Computed values

MgScNiCu (space group F-43m), (110) surface, 8.8 Å film / DFT-PBEsol / electron work function 3.6 eV
Pt5 Rh1 (space group No. 65) / HSE12 / near-Fermi-level density of states (DOS, window half-width ≈ 0.2 eV) 1.168 states/eV per atom
Cd4 Hg1 Se1 Te4 (space group No. 8) / Stillinger-Weber (force field) / cell volume per atom 33 Å³ per atom
ZrSn4S2Se8 (space group P3m1), neutral Se vacancy (site 1 of 8), 45-atom cell, from the pure elements / rVV10 / energy of formation 0.9 eV
NiPdSi2 (space group P4mm) / DFT-HSE06 / cell volume per atom 13 Å³ per atom
LaCo2AsN (space group Cmcm), (100) surface, 3.7 Å film / DFT-r2SCAN / net magnetic moment μ 0.5 Bohr magnetons per atom
Ag3 In1 Mg2 (010) surface (space group No. 65), 6.9 Å thick film / DFT-r2SCAN / near-Fermi-level density of states (DOS, window half-width ≈ 0.2 eV) 0.340 states/eV per atom
Mg8 Mn1 Ni15 (space group No. 166) / DFT (LDA) / near-Fermi-level density of states (DOS, window half-width ≈ 0.4 eV) 0.881 states/eV per atom / largest single-site spin moment (m_max) 2.648 μ_B
TaMn2B4 (space group Immm), (010) surface, 7.8 Å film / DFT-r2SCAN (remark: doubtful) / electron work function 4.9 eV
Mg1 Pb6 S7 (space group No. 12) / MACE-MPA-0 (machine-learned potential) / frequency of the lowest Γ-point optical mode (negative values denote imaginary frequencies) -141.6 cm^-1
Li2CO3 (space group P63/mcm), neutral C vacancy, 36-atom cell, from the pure elements / BLYP (remark: doubtful: it includes the strain energy of another functional's geometry) / energy of formation 6.0 eV
InSbS (space group Cm) / HSE12 / theoretical Eg 1.6 eV
H6 Li1 Na1 O12 Si4 (space group No. 9) / DFT-r2SCAN / theoretical Eg 5.9 eV
Ge1 Ta1 V1 (010) surface (space group No. 62), 5.1 Å thick film / r2SCAN+D3(BJ)-ATM / theoretical Eg 0.0 eV
Cu4 Si2 Ti3 (space group No. 189), neutral Ti(Cu) defect (12-fold site), supercell of 27 atoms / DFT-r2SCAN / mean radial shift ⟨Δr⟩ of the defect's first neighbours (negative if inward) 0.028 angstrom / largest displacement of a host atom 0.138 angstrom
B2 Cu2 S1 Se3 (space group No. 5), As(S) defect, substituted fraction x = 1/4 / mBEEF (remark: doubtful: the moment doesn't fit the electron count, so bands are partly filled on this k-mesh) / total spin moment ms of the cell 0.890 μ_B / largest single-site spin moment (m_max) 0.159 μ_B
Ca6 Ga1 Zn1 (space group No. 139), neutral Va(Zn) defect, supercell of 32 atoms / optB88-vdW / near-Fermi-level density of states (DOS, window half-width ≈ 0.4 eV) 0.909 states/eV per atom
Ba1 Hf2 O6 Pb1 (space group No. 38), In(Pb) defect, substituted fraction x = 1/4 / DFT-r2SCAN / total spin moment ms of the cell 1 μ_B / largest single-site spin moment (m_max) 0.235 μ_B
yttrium hexaboride (space group No. 221), Bi(Y) defect, substituted fraction x = 1/8 / AM05 (remark: doubtful: it includes the strain energy of another functional's geometry) / ΔE_sub 6.0 eV
Ti3CS (space group Cmcm), neutral O interstitial, 30-atom cell, from the pure elements / MACE-MPA-0 (machine-learned potential) / energy of formation -3.2 eV
Au1 K5 P2 (space group No. 166) / PET-OMat-S (machine-learned potential) (remark: without LO-TO splitting) / highest optical phonon frequency at Γ 296 cm^-1
Cs1 K1 S1 (space group No. 129) / DFT-PBEsol / bulk modulus B 18 GPa
In1 Ir1 (010) surface (space group No. 12), 4.4 Å thick film / DFT (LDA) / theoretical Eg 0.0 eV
Nb2Sn3 (space group Cmce), (010) surface, 10.1 Å film / HSE03 / electron work function 4.8 eV
Ca1 Mn2 N1 P1 (100) surface (space group No. 63), 7.1 Å thick film / BEEF-vdW (remark: doubtful: it includes the strain energy of another functional's geometry) / γ_surf 1.6 J/m²
Co6 Si6 Ta1 (10-11) surface (space group No. 191), 10.9 Å thick film / r2SCAN+rVV10 / electron work function 5.1 eV
Al7 Ba2 Zn1 (space group No. 115), Sr(Ba) defect, substituted fraction x = 1/8 / DFT-PBEsol / ΔE_sub 0.1 eV
CuIn (space group C2/m), Ge substituting for In (next to 6 Cu and 6 In), 1 in 15 / DFT-PBEsol / near-Fermi-level density of states (DOS, window half-width ≈ 0.4 eV) 0.260 states/eV per atom
AlCTi3 (space group Pm-3m), bismuth substituting for aluminum, 1 out of 8 / HISS / near-Fermi-level density of states (DOS, window half-width ≈ 0.4 eV) 0.485 states/eV per atom
Zr2MoSi6 (space group C222), neutral Zr vacancy, 36-atom cell, from the pure elements / DFT-r2SCAN / energy of formation 4.2 eV
MgSn4Te5 (space group C2/m), Bi substituting for Sn (site 2 of 2), 1 in 12 / DFT-HSE06 (remark: doubtful: it includes the strain energy of another functional's geometry) / ΔE_sub 0.8 eV
Br6 Mn2 Pb1 (space group No. 12), ultrathin sheet, 1 ML / rVV10 / largest single-site spin moment (m_max) 4.521 μ_B